Relaxed structures from a DFT study of these cases:
- an O vacancy with added NH near the interface of SiO2 on the polar faces of 4H-SiC
- an O vacancy near the interface of SiO2 on the polar faces of 4H-SiC

They can include metastable forms and reference structures, such as a clean host or a free molecule. Learned potentials proposed many of the starting structures, and made any amorphous part.

A periodic cell (C91H9NO62Si120), relaxed in r2SCAN:
283
Lattice="11.0972 0 0 -0.4268 11.089 0 -0.8096 0.6209 25.9901" pbc="T T T"
C 4.05 4.63 0.506
C 4.915 1.631 0.633
C 3.152 7.613 0.632
C 10.839 0.11 0.75
C 7.941 1.034 0.745
C 1.871 2.388 0.733
C 0.99 5.271 0.742
C 6.146 6.854 0.698
C 8.267 9.023 0.697
C 2.305 10.561 0.742
C 10.005 3.05 0.767
C 7.021 3.883 0.775
C 9.179 6.055 0.81
C 0.175 8.28 0.796
C 5.291 9.808 0.776
Si 3.553 2.87 1.204
Si 2.766 5.84 1.21
Si 1.464 0.723 1.333
Si 6.571 2.168 1.347
Si 5.726 5.119 1.298
Si 7.844 7.318 1.342
Si 4.868 8.08 1.333
Si 1.884 8.829 1.341
Si 7.02 10.315 1.271
Si 4.018 11.043 1.348
Si 0.635 3.51 1.393
Si 8.729 4.302 1.385
Si -0.226 6.569 1.419
Si 9.978 9.503 1.371
Si 9.625 1.356 1.487
C 2.752 5.838 3.139
C 1.46 0.657 3.249
C 6.586 2.147 3.234
C 3.624 2.896 3.165
C 5.724 5.107 3.196
C 7.873 7.312 3.224
C 4.872 8.067 3.215
C 1.899 8.802 3.227
C 7.027 10.306 3.188
C 4.027 11.033 3.231
C 9.598 1.386 3.323
C 0.605 3.611 3.271
C 8.73 4.352 3.256
C -0.221 6.563 3.272
C 9.995 9.517 3.252
Si 3.172 1.178 3.845
Si 5.3 3.38 3.843
Si 2.338 4.11 3.821
Si 7.433 5.588 3.85
Si 4.449 6.337 3.829
Si 1.493 7.07 3.849
Si 6.588 8.567 3.832
Si 6.161 0.426 3.855
Si 0.211 1.887 3.914
Si 8.292 2.627 3.884
Si 10.44 4.838 3.89
Si 9.581 7.8 3.877
Si 3.6 9.307 3.859
Si 0.615 10.03 3.872
Si 8.722 10.748 3.891
C 5.312 3.379 5.747
C 2.339 4.122 5.736
C 7.438 5.593 5.743
C 4.452 6.34 5.731
C 1.489 7.07 5.745
C 6.587 8.562 5.733
C 6.165 0.414 5.751
C 3.18 1.169 5.756
C 0.196 1.894 5.793
C 8.294 2.629 5.767
C 10.436 4.849 5.77
C 9.582 7.803 5.763
C 3.603 9.301 5.756
C 0.617 10.025 5.772
C 8.72 10.752 5.774
Si 1.478 0.665 6.399
Si 9.576 1.393 6.384
Si 6.582 2.136 6.377
Si 3.61 2.888 6.384
Si 0.635 3.626 6.379
Si 8.723 4.359 6.372
Si 5.727 5.107 6.363
Si 2.758 5.84 6.381
Si -0.221 6.576 6.371
Si 7.862 7.324 6.36
Si 4.881 8.065 6.37
Si 1.903 8.796 6.387
Si 10.008 9.529 6.395
Si 7.011 10.276 6.392
Si 4.031 11.025 6.387
C 5.725 5.112 8.248
C -0.216 6.582 8.249
C 7.86 7.332 8.238
C 1.476 0.67 8.293
C 9.574 1.391 8.259
C 6.579 2.126 8.262
C 3.611 2.885 8.287
C 0.64 3.628 8.26
C 8.727 4.357 8.252
C 2.756 5.842 8.282
C 4.884 8.064 8.267
C 1.905 8.797 8.28
C 10.008 9.535 8.282
C 7.012 10.279 8.286
C 4.032 11.021 8.287
Si 6.99 3.858 8.842
Si 9.16 6.114 8.831
Si 7.872 0.918 8.917
Si 4.88 1.652 8.94
Si 1.907 2.401 8.925
Si 10.036 3.107 8.854
Si 4.031 4.609 8.92
Si 1.05 5.347 8.913
Si 6.162 6.832 8.891
Si 3.186 7.566 8.918
Si 0.195 8.302 8.904
Si 8.294 9.046 8.905
Si 5.306 9.785 8.923
Si 2.329 10.523 8.917
Si -0.666 11.266 8.909
C 10.048 3.097 10.717
C 6.982 3.85 10.695
C 9.159 6.121 10.682
C 7.876 0.924 10.831
C 1.905 2.411 10.835
C 4.036 4.611 10.829
C 1.049 5.345 10.826
C 6.164 6.832 10.791
C 3.191 7.569 10.827
C 0.191 8.297 10.797
C 8.294 9.047 10.803
C 5.308 9.785 10.83
C 2.325 10.526 10.808
C -0.67 11.276 10.804
C 4.878 1.652 10.872
Si 8.73 4.356 11.112
Si 1.47 0.677 11.416
Si 5.769 5.094 11.397
Si -0.26 6.563 11.406
Si 7.88 7.301 11.397
Si 1.894 8.801 11.426
Si 10.011 9.545 11.405
Si 7.018 10.281 11.447
Si 9.585 1.427 11.458
Si 6.604 2.165 11.457
Si 3.599 2.903 11.504
Si 0.602 3.623 11.462
Si 2.762 5.846 11.461
Si 4.899 8.062 11.47
Si 4.02 11 11.483
C 8.737 4.341 12.837
C 1.475 0.68 13.275
C 5.813 5.083 13.281
C -0.287 6.537 13.311
C 7.898 7.274 13.298
C 1.876 8.799 13.304
C 10.014 9.561 13.277
C 7.019 10.282 13.337
C 9.582 1.456 13.44
C 6.618 2.178 13.393
C 0.563 3.629 13.42
C 2.781 5.861 13.37
C 4.917 8.057 13.416
C 4.018 10.982 13.408
C 3.581 2.923 13.47
Si 7.634 5.441 13.811
Si 8.354 2.881 13.894
Si 10.193 4.796 13.864
Si 4.552 6.301 13.933
Si 1.419 7.075 13.908
Si 9.594 7.818 13.862
Si 0.616 10.048 13.897
Si 8.727 10.782 13.94
Si 6.167 0.429 13.971
Si 3.163 1.15 13.969
Si 0.223 1.877 14.002
Si 5.346 3.414 13.972
Si 6.66 8.53 13.976
Si 3.555 9.219 14.04
Si 2.246 4.197 14.051
C 8.717 4.41 15.162
H 1.26 7.149 15.356
O 9.536 7.954 15.496
O 0.672 10.216 15.547
O 6.056 0.43 15.59
O 2.96 1.033 15.603
O 5.508 3.625 15.607
O 4.788 6.167 15.567
O 6.985 8.572 15.612
O 8.732 10.53 15.575
O 0.428 1.665 15.666
O 1.998 4.482 15.672
O 3.329 8.947 15.662
Si 8.484 9.019 16.142
Si 1.534 0.552 16.228
H 8.697 4.451 16.248
Si 5.186 4.916 16.531
Si 6.222 0.753 17.148
H 10.401 1.747 17.1
Si 2.402 5.137 17.105
O 2.444 6.754 17.111
Si 3.083 8.25 17.119
O 7.45 1.79 17.311
O 3.883 4.574 17.427
O 4.888 1.468 17.746
O 6.279 5.285 17.661
O 8.753 8.977 17.713
O 1.657 0.428 17.831
O 4.546 8.182 17.795
O 6.077 10.416 17.882
O 10.017 1.537 17.964
O 2.096 9.113 18.075
O 1.502 4.584 18.334
Si 8.604 2.16 18.382
O 8.726 3.783 18.516
Si 5.576 9.074 18.648
O 8.951 6.495 18.696
Si 8.391 8.001 18.943
Si 1.485 10.338 18.94
Si 4.565 2.22 19.148
O 6.78 8.077 19.061
O 2.999 2.6 19.284
Si 5.886 5.046 19.257
O 5.491 3.491 19.424
Si 8.704 5.088 19.475
Si 1.892 3.703 19.649
O 0.066 10.029 19.642
H 4.838 5.944 19.732
O 8.148 1.466 19.774
O 4.845 9.554 19.993
O 7.234 5.24 20.138
O 0.539 3.005 20.207
O 2.503 10.681 20.175
O 4.979 1.164 20.29
O 9.057 8.595 20.281
O 9.81 4.888 20.634
Si 4.056 10.773 20.679
Si 10.089 9.719 20.804
O 2.451 4.656 20.874
Si 8.66 1.183 21.275
Si -0.518 3.616 21.284
O 9.253 11.007 21.301
O 9.515 2.497 21.714
O 1.065 6.716 21.732
O -0.222 9.055 22.069
O 7.349 0.938 22.209
Si 1.665 5.26 22.154
O 4.509 10.683 22.232
O 0.402 4.255 22.492
Si 0.193 7.66 22.714
Si 5.62 11.536 23.071
O 9.966 6.797 23.167
O 2.496 5.518 23.527
O 5.245 1.6 23.83
O 8.79 4.43 24.067
O 1.117 7.854 24.057
O 4.078 3.699 24.203
O 2.656 1.535 24.303
O 9.71 2.015 24.28
O 5.064 5.989 24.3
O 3.917 8.178 24.269
O 6.673 8.232 24.288
O 2.311 10.08 24.309
O 8.703 10.362 24.327
O 6.151 10.642 24.295
O -0.018 11.251 24.31
Si 9.504 5.853 24.383
Si 3.672 5.168 24.622
Si 4.066 2.2 24.741
H 0.69 6.198 24.728
Si 5.306 7.51 24.825
Si 2.426 8.553 24.781
Si 7.308 9.669 24.837
Si 1.479 11.329 24.892
Si 9.621 11.628 24.882
Si 8.767 3.09 25.049
H 0.395 4.621 25.088
N 0.032 5.587 25.226
O 7.415 2.129 25.332
O 8.599 6.76 25.347
H 6.237 4.488 25.67
H -0.656 8.876 25.69
H 4.453 10.439 25.673

A periodic cell (C91H9NO62Si120), relaxed in r2SCAN:
283
Lattice="11.0972 0 0 -0.4268 11.089 0 -0.8096 0.6209 25.9901" pbc="T T T"
C 4.055 4.631 0.506
C 4.932 1.628 0.646
C 3.169 7.619 0.626
C 7.958 1.033 0.735
C 0.993 5.294 0.735
C 6.158 6.856 0.696
C 8.276 9.021 0.698
C 10.849 0.107 0.761
C 1.884 2.374 0.762
C 10.008 3.046 0.781
C 7.03 3.884 0.776
C 9.191 6.058 0.805
C 0.184 8.283 0.798
C 5.303 9.809 0.781
C 2.316 10.555 0.756
Si 3.623 2.889 1.235
Si 2.75 5.853 1.195
Si 6.596 2.168 1.347
Si 5.737 5.124 1.294
Si 7.859 7.312 1.345
Si 4.877 8.078 1.33
Si 1.894 8.813 1.341
Si 7.033 10.314 1.269
Si 1.457 0.655 1.381
Si 0.604 3.581 1.378
Si 8.739 4.311 1.386
Si -0.211 6.571 1.425
Si 9.984 9.492 1.373
Si 4.033 11.036 1.36
Si 9.632 1.361 1.491
C 2.757 5.836 3.137
C 6.594 2.144 3.235
C 3.62 2.89 3.163
C 5.729 5.104 3.195
C 7.878 7.31 3.229
C 4.879 8.064 3.215
C 1.906 8.797 3.23
C 7.035 10.303 3.19
C 4.035 11.028 3.24
C 1.468 0.658 3.261
C 9.602 1.379 3.328
C 0.618 3.594 3.265
C 8.737 4.349 3.26
C -0.218 6.561 3.282
C 10.001 9.512 3.256
Si 5.31 3.379 3.842
Si 2.339 4.116 3.823
Si 4.452 6.334 3.829
Si 6.594 8.562 3.834
Si 6.172 0.421 3.86
Si 3.184 1.17 3.856
Si 0.21 1.886 3.922
Si 8.3 2.625 3.889
Si 10.448 4.834 3.889
Si 7.44 5.586 3.853
Si 1.498 7.064 3.852
Si 9.585 7.793 3.883
Si 3.607 9.298 3.864
Si 0.62 10.017 3.88
Si 8.727 10.742 3.896
C 5.314 3.373 5.745
C 2.344 4.117 5.736
C 7.444 5.588 5.746
C 4.457 6.336 5.732
C 1.495 7.066 5.749
C 6.592 8.557 5.736
C 6.171 0.409 5.754
C 3.185 1.165 5.761
C 0.201 1.887 5.797
C 8.298 2.624 5.771
C 10.444 4.841 5.771
C 9.587 7.799 5.769
C 3.609 9.296 5.76
C 0.623 10.021 5.775
C 8.726 10.747 5.779
Si 1.482 0.66 6.406
Si 9.58 1.387 6.389
Si 6.587 2.13 6.38
Si 3.614 2.885 6.389
Si 0.64 3.62 6.384
Si 8.729 4.353 6.375
Si 5.732 5.103 6.364
Si 2.764 5.836 6.384
Si -0.215 6.57 6.374
Si 7.867 7.319 6.364
Si 4.887 8.06 6.374
Si 1.909 8.79 6.392
Si 10.012 9.523 6.4
Si 7.017 10.27 6.396
Si 4.038 11.018 6.392
C 5.729 5.106 8.249
C 7.864 7.327 8.242
C 1.481 0.664 8.297
C 9.578 1.385 8.263
C 6.583 2.121 8.264
C 3.615 2.88 8.29
C 0.646 3.622 8.264
C 8.733 4.352 8.254
C 2.761 5.836 8.284
C -0.211 6.576 8.252
C 4.889 8.059 8.27
C 1.909 8.791 8.284
C 10.013 9.529 8.286
C 7.016 10.274 8.29
C 4.036 11.015 8.29
Si 6.995 3.853 8.845
Si 9.164 6.109 8.834
Si 7.876 0.912 8.921
Si 4.884 1.646 8.944
Si 1.911 2.395 8.93
Si 10.041 3.101 8.857
Si 4.035 4.603 8.924
Si 1.054 5.341 8.917
Si 6.166 6.826 8.895
Si 3.19 7.56 8.922
Si 0.2 8.295 8.908
Si 8.298 9.04 8.909
Si 5.311 9.778 8.927
Si 2.333 10.517 8.922
Si -0.662 11.26 8.914
C 10.052 3.091 10.72
C 6.986 3.844 10.697
C 9.163 6.114 10.685
C 7.879 0.917 10.834
C 1.909 2.404 10.838
C 4.039 4.605 10.832
C 1.053 5.338 10.829
C 6.168 6.825 10.794
C 3.194 7.563 10.83
C 0.195 8.291 10.8
C 8.297 9.04 10.806
C 5.311 9.779 10.833
C 2.328 10.519 10.811
C -0.666 11.269 10.808
C 4.882 1.645 10.875
Si 8.733 4.35 11.116
Si 1.474 0.67 11.42
Si 5.773 5.088 11.401
Si -0.256 6.557 11.409
Si 7.883 7.295 11.401
Si 1.898 8.794 11.43
Si 10.015 9.538 11.409
Si 9.588 1.421 11.463
Si 6.607 2.159 11.461
Si 3.603 2.896 11.509
Si 0.605 3.617 11.467
Si 2.766 5.839 11.466
Si 4.903 8.055 11.474
Si 7.022 10.274 11.451
Si 4.023 10.993 11.488
C 8.74 4.334 12.841
C 1.478 0.672 13.279
C 5.816 5.075 13.284
C -0.284 6.53 13.313
C 7.902 7.267 13.3
C 1.879 8.792 13.306
C 10.018 9.554 13.28
C 7.022 10.275 13.341
C 9.585 1.448 13.444
C 6.621 2.171 13.396
C 0.566 3.621 13.423
C 2.784 5.854 13.373
C 4.92 8.05 13.419
C 4.021 10.975 13.411
C 3.584 2.916 13.473
Si 7.637 5.434 13.815
Si 8.357 2.874 13.898
Si 10.196 4.788 13.868
Si 4.555 6.294 13.938
Si 1.422 7.068 13.912
Si 9.597 7.811 13.865
Si 0.619 10.04 13.901
Si 8.73 10.774 13.944
Si 6.17 0.422 13.976
Si 3.165 1.142 13.974
Si 0.227 1.869 14.007
Si 5.349 3.407 13.976
Si 6.663 8.522 13.979
Si 3.557 9.211 14.045
Si 2.248 4.19 14.055
C 8.72 4.403 15.166
H 1.261 7.143 15.359
O 9.538 7.945 15.498
O 0.673 10.209 15.549
O 6.056 0.423 15.593
O 2.962 1.024 15.607
O 5.51 3.617 15.611
O 4.79 6.158 15.57
O 6.988 8.563 15.614
O 8.735 10.52 15.579
O 0.432 1.657 15.67
O 1.997 4.473 15.675
O 3.327 8.938 15.664
Si 8.487 9.009 16.147
Si 1.535 0.543 16.235
H 8.7 4.444 16.252
Si 5.186 4.908 16.536
H 10.4 1.74 17.106
Si 2.4 5.126 17.111
O 2.441 6.742 17.111
Si 3.079 8.239 17.123
Si 6.222 0.74 17.153
O 7.449 1.778 17.317
O 3.881 4.563 17.428
O 6.278 5.276 17.665
O 8.754 8.963 17.715
O 4.886 1.449 17.754
O 4.543 8.169 17.795
O 1.23 11.504 17.837
O 6.08 10.4 17.878
O 10.014 1.522 17.967
O 2.092 9.101 18.077
O 1.5 4.571 18.338
Si 8.603 2.15 18.387
O 8.724 3.773 18.514
Si 5.578 9.058 18.645
O 8.954 6.481 18.699
Si 8.391 7.985 18.946
Si 1.48 10.323 18.948
O 6.779 8.058 19.054
Si 4.563 2.207 19.154
O 2.999 2.592 19.289
Si 5.888 5.033 19.262
O 5.495 3.476 19.423
Si 8.707 5.074 19.481
O 0.061 10.017 19.648
Si 1.889 3.693 19.657
H 4.838 5.927 19.737
O 8.148 1.458 19.781
O 4.848 9.543 19.989
O 7.235 5.226 20.141
O 0.538 2.988 20.21
O 2.504 10.665 20.179
O 4.974 1.153 20.299
O 9.047 8.584 20.282
O 9.812 4.865 20.635
Si 4.058 10.756 20.68
Si 10.088 9.696 20.815
O 2.446 4.649 20.878
Si 8.662 1.168 21.28
Si -0.516 3.599 21.294
O 9.247 10.989 21.306
O 9.522 2.475 21.729
O 1.059 6.705 21.75
O -0.23 9.035 22.073
O 7.347 0.931 22.215
Si 1.656 5.253 22.16
O 4.519 10.659 22.231
O 0.41 4.229 22.496
Si 0.179 7.639 22.748
Si 5.62 11.519 23.071
O 9.94 6.789 23.155
O 2.5 5.491 23.533
O 5.216 1.568 23.83
O 1.136 7.911 24.037
O 8.762 4.455 24.074
O 4.106 3.697 24.222
O 9.761 2.04 24.319
O 5.075 5.99 24.3
O 3.928 8.175 24.267
O 6.675 8.244 24.277
O 2.377 10.11 24.333
O 8.706 10.381 24.33
O 6.158 10.65 24.31
O -0.005 11.245 24.33
O 2.62 1.58 24.366
Si 9.566 5.861 24.432
Si 3.685 5.172 24.616
Si 4.074 2.2 24.753
H 0.751 5.361 24.772
Si 5.317 7.513 24.819
Si 2.432 8.556 24.766
Si 7.316 9.669 24.836
Si 1.494 11.317 24.905
Si 9.628 11.632 24.887
Si 8.782 3.128 25.04
O 7.438 2.134 25.326
N -0.075 5.613 25.293
O 8.558 6.756 25.347
H 0.99 2.986 25.657
H 6.255 4.492 25.671
H -0.645 8.857 25.692
H 4.46 10.441 25.678

A periodic cell (C91H9NO62Si120, charge +1, net moment 1 μB), relaxed in r2SCAN:
283
Lattice="11.0972 0 0 -0.4268 11.089 0 -0.8096 0.6209 25.9901" pbc="T T T"
C 4.061 4.622 0.505
C 4.928 1.623 0.64
C 3.167 7.616 0.626
C 7.953 1.027 0.733
C 1.886 2.379 0.75
C 1.005 5.336 0.676
C 6.153 6.85 0.692
C 8.273 9.015 0.693
C 2.314 10.551 0.748
C 10.849 0.098 0.753
C 10.004 3.041 0.767
C 7.027 3.875 0.769
C 9.176 6.049 0.805
C 0.185 8.269 0.797
C 5.299 9.805 0.774
Si 3.633 2.883 1.24
Si 2.794 5.851 1.205
Si 6.59 2.161 1.349
Si 5.742 5.12 1.298
Si 7.844 7.315 1.348
Si 4.88 8.078 1.334
Si 1.894 8.811 1.346
Si 7.028 10.308 1.269
Si 1.455 0.644 1.379
Si 0.582 3.529 1.383
Si 8.724 4.303 1.389
Si -0.254 6.58 1.445
Si 9.976 9.487 1.376
Si 4.032 11.032 1.359
Si 9.625 1.345 1.491
C 2.758 5.838 3.13
C 6.592 2.142 3.231
C 3.619 2.889 3.159
C 0.619 3.616 3.242
C 5.729 5.103 3.192
C 7.876 7.309 3.227
C 4.879 8.064 3.213
C 1.904 8.799 3.228
C 7.033 10.303 3.186
C 4.033 11.027 3.235
C 1.468 0.662 3.253
C 9.601 1.38 3.321
C 8.733 4.347 3.255
C -0.221 6.561 3.281
C 9.999 9.512 3.252
Si 5.311 3.378 3.847
Si 2.348 4.119 3.825
Si 4.457 6.336 3.833
Si 6.592 8.564 3.839
Si 6.17 0.419 3.863
Si 3.186 1.169 3.859
Si 0.206 1.882 3.916
Si 8.294 2.623 3.892
Si 10.436 4.839 3.897
Si 7.437 5.586 3.858
Si 1.499 7.068 3.856
Si 9.578 7.799 3.891
Si 3.608 9.3 3.868
Si 0.617 10.018 3.883
Si 8.724 10.741 3.9
C 5.313 3.374 5.742
C 2.342 4.118 5.729
C 7.443 5.588 5.744
C 4.456 6.336 5.73
C 1.493 7.066 5.745
C 6.591 8.558 5.734
C 6.17 0.409 5.751
C 3.185 1.166 5.756
C 0.202 1.895 5.785
C 8.297 2.625 5.767
C 10.443 4.842 5.767
C 9.586 7.8 5.767
C 3.608 9.296 5.758
C 0.622 10.024 5.772
C 8.725 10.749 5.775
Si 1.484 0.663 6.406
Si 9.578 1.39 6.39
Si 6.585 2.13 6.384
Si 3.614 2.885 6.392
Si 0.641 3.624 6.388
Si 8.727 4.354 6.38
Si 5.731 5.104 6.369
Si 2.764 5.838 6.388
Si -0.216 6.572 6.379
Si 7.865 7.32 6.37
Si 4.886 8.061 6.379
Si 1.909 8.793 6.395
Si 10.011 9.526 6.405
Si 7.016 10.271 6.401
Si 4.038 11.019 6.396
C 5.728 5.107 8.247
C -0.211 6.577 8.25
C 7.864 7.328 8.241
C 1.479 0.667 8.291
C 9.579 1.388 8.259
C 6.583 2.122 8.262
C 3.614 2.881 8.287
C 0.645 3.624 8.26
C 8.732 4.353 8.251
C 2.76 5.837 8.281
C 4.888 8.06 8.269
C 1.908 8.792 8.281
C 10.012 9.531 8.284
C 7.016 10.275 8.289
C 4.036 11.016 8.288
Si 6.994 3.854 8.848
Si 9.163 6.11 8.838
Si 7.876 0.914 8.924
Si 4.884 1.648 8.947
Si 1.911 2.397 8.933
Si 10.04 3.103 8.86
Si 4.035 4.604 8.927
Si 1.054 5.342 8.92
Si 6.166 6.827 8.899
Si 3.19 7.562 8.925
Si 0.199 8.297 8.911
Si 8.298 9.042 8.913
Si 5.31 9.78 8.931
Si 2.333 10.519 8.923
Si -0.663 11.262 8.916
C 10.052 3.092 10.719
C 6.986 3.845 10.696
C 9.163 6.116 10.684
C 7.88 0.919 10.832
C 1.909 2.406 10.836
C 4.039 4.606 10.831
C 1.053 5.34 10.828
C 6.168 6.826 10.794
C 3.194 7.564 10.829
C 0.195 8.292 10.799
C 8.297 9.041 10.805
C 5.311 9.78 10.832
C 2.328 10.521 10.809
C -0.667 11.271 10.806
C 4.882 1.647 10.873
Si 8.733 4.351 11.118
Si 1.473 0.672 11.422
Si 5.773 5.089 11.404
Si -0.256 6.558 11.412
Si 7.883 7.296 11.404
Si 1.898 8.796 11.432
Si 10.015 9.54 11.411
Si 9.588 1.423 11.465
Si 6.607 2.16 11.463
Si 3.602 2.898 11.511
Si 0.605 3.619 11.47
Si 2.766 5.84 11.469
Si 4.903 8.057 11.477
Si 7.022 10.276 11.453
Si 4.023 10.995 11.49
C 8.74 4.336 12.841
C 1.478 0.674 13.278
C 5.816 5.077 13.284
C -0.284 6.531 13.314
C 7.902 7.268 13.3
C 1.879 8.793 13.306
C 10.018 9.556 13.28
C 7.022 10.276 13.341
C 9.586 1.45 13.442
C 6.621 2.172 13.395
C 0.567 3.623 13.423
C 2.784 5.855 13.374
C 4.921 8.051 13.419
C 4.021 10.976 13.41
C 3.585 2.917 13.472
Si 7.637 5.435 13.817
Si 8.357 2.876 13.899
Si 10.197 4.79 13.87
Si 4.555 6.295 13.94
Si 1.422 7.07 13.913
Si 9.597 7.813 13.867
Si 0.62 10.042 13.902
Si 8.731 10.776 13.945
Si 6.17 0.423 13.977
Si 3.166 1.144 13.975
Si 0.227 1.871 14.008
Si 5.349 3.408 13.977
Si 6.664 8.524 13.982
Si 3.558 9.213 14.046
Si 2.249 4.191 14.058
C 8.72 4.404 15.166
H 1.262 7.144 15.361
O 9.54 7.948 15.499
O 0.675 10.21 15.549
O 6.056 0.426 15.593
O 2.963 1.027 15.607
O 5.511 3.617 15.611
O 4.791 6.158 15.571
O 6.99 8.566 15.615
O 8.736 10.523 15.579
O 0.431 1.658 15.67
O 1.998 4.473 15.677
O 3.329 8.938 15.664
Si 8.489 9.012 16.148
Si 1.537 0.545 16.234
H 8.7 4.445 16.252
Si 5.188 4.907 16.537
H 10.405 1.735 17.109
Si 2.404 5.127 17.113
O 2.443 6.743 17.113
Si 3.083 8.239 17.123
Si 6.225 0.741 17.153
O 7.452 1.78 17.316
O 3.884 4.562 17.43
O 6.28 5.274 17.667
O 8.759 8.968 17.718
O 4.891 1.45 17.759
O 4.546 8.17 17.795
O 1.231 11.508 17.837
O 6.085 10.402 17.879
O 10.019 1.524 17.972
O 2.095 9.102 18.077
O 1.506 4.575 18.347
Si 8.606 2.151 18.384
O 8.73 3.773 18.521
Si 5.582 9.059 18.642
O 8.959 6.484 18.702
Si 8.395 7.988 18.945
Si 1.485 10.326 18.942
O 6.784 8.06 19.058
Si 4.569 2.208 19.158
O 3.002 2.587 19.298
Si 5.888 5.036 19.262
O 5.495 3.48 19.433
Si 8.704 5.079 19.479
Si 1.894 3.689 19.658
H 4.838 5.932 19.739
O 0.067 10.021 19.651
O 8.15 1.459 19.781
O 4.854 9.543 19.99
O 7.235 5.231 20.144
O 0.54 2.993 20.22
O 2.506 10.666 20.178
O 4.98 1.155 20.307
O 9.053 8.584 20.286
O 9.806 4.873 20.644
Si 4.06 10.756 20.672
Si 10.089 9.703 20.808
O 2.451 4.639 20.893
Si 8.663 1.169 21.275
Si -0.522 3.602 21.29
O 9.252 10.992 21.314
O 9.518 2.479 21.736
O 1.076 6.708 21.754
O -0.227 9.041 22.077
O 7.352 0.93 22.221
Si 1.654 5.244 22.16
O 4.514 10.655 22.23
O 0.395 4.24 22.506
Si 0.2 7.652 22.734
Si 5.619 11.514 23.06
O 9.97 6.786 23.174
O 2.467 5.481 23.563
O 5.221 1.561 23.835
O 8.791 4.442 24.081
O 1.123 7.887 24.06
O 4.102 3.691 24.216
O 9.761 2.027 24.315
O 5.072 5.983 24.296
O 3.922 8.164 24.264
O 6.677 8.231 24.277
O 2.368 10.097 24.323
O 8.706 10.363 24.328
O 6.154 10.641 24.304
O -0.006 11.233 24.323
O 2.617 1.575 24.363
Si 9.52 5.867 24.406
Si 3.685 5.164 24.611
Si 4.074 2.192 24.744
H 0.779 5.434 24.761
Si 5.314 7.506 24.813
Si 2.432 8.549 24.764
Si 7.31 9.663 24.829
Si 1.493 11.309 24.894
Si 9.628 11.614 24.876
Si 8.774 3.098 25.034
O 7.431 2.125 25.322
N -0.05 5.661 25.311
O 8.564 6.763 25.348
H 1.002 2.981 25.644
H 6.247 4.484 25.664
H -0.645 8.843 25.692
H 4.461 10.437 25.671
